Compound, Symmetry, System, Method, D(E) averaged from about 0.4 eV below to about 0.4 eV above EF [states/eV per atom]
ordered PtS0.25Se1.25Te0.5, P3m1, "Se-site Cl (Cl_Se) (site 1 of 5), 1-in-15 replacement", r²SCAN+rVV10, 0.310